First-principles data

HSE06 on r2SCAN+rVV10 geometries gives a free-standing (100) film of 3 cation layers cut from antipolar orthorhombic (Pbca) HfO2 (indexed on a 10.0 × 5.2 × 5.0 Å cell, bare) (remark: not checked against measurements; it may have no barrier to the lower form; only metastable) a surface energy per unit area (mean of both faces) of 2.25 J m⁻², an energy with respect to the bulk monoclinic (P21/c) phase of 1285.9 meV per cation and an absolute vacuum-level difference between the two surfaces of 0.25 eV.
rev-vdW-DF2 on r2SCAN+rVV10 geometries predicts that individual Sb atom on free-standing graphene with a pore-6 defect (six atoms of one ring removed) and 6 N substitutionals on the rim sites (remark: the same calculation in r2SCAN+rVV10 missed its lab check) has an E_ads at the most favorable site, referenced to the isolated atom, positive for binding of 4.13 eV and an energy change from an adatom on the pristine sheet to the most stable site of -3.95 eV.
HISS + transition-state theory with a kT/h prefactor gives an O3≡Si• dangling bond near the SiO2/Si(110) interface (4.3 Å into the amorphous SiO2 from interface 2, total charge 0, reaction: Si• + HF → Si-F + H) (remark: one path at one site in one model; the released atom ends up bonded, not free; may include a change elsewhere in the stack; the reactants have a lower arrangement; not checked against measurements) a log10 of the ZPE-corrected forward rate constant in s⁻¹ at 125 °C of 6.5 and a log10 of the ZPE-corrected forward rate constant in s⁻¹ at 400 °C of 9.3.
r2SCAN+rVV10//rev-vdW-DF2 predicts that CCH2CH2C(a) → CCH2CHC(a) + H(a) on the Ir(211) facet (remark: not checked against measurements) has a reaction energy E_rxn, non-interacting separate adsorbates of -0.15 eV.